Calculated properties

Crystal, Symmetry, Functional, Kurtz–Perry effective second-harmonic generation coefficient dKP [pm/V], Maximum SHG coefficient d for parallel pump and harmonic polarizations [pm/V], Miller's rule coefficient Δ [pm/V]
WO2Cl2, Pmc2_1, r²SCAN, 6.27, 13.8, 0.399